Ta5Pt in Cmmm by HSEsol => calculated band gap 0.0 eV
BrCl₂F₆K₃ in C2/m, no. 12 by HSE => calculated band gap 4.9 eV
La₂SbTe in R3̄m, no. 166 by GGA-PBEsol => calculated band gap 0.0 eV
Al₃GaO₈Zn₂ in R3̄m, no. 166 by HSE => calculated band gap 5.5 eV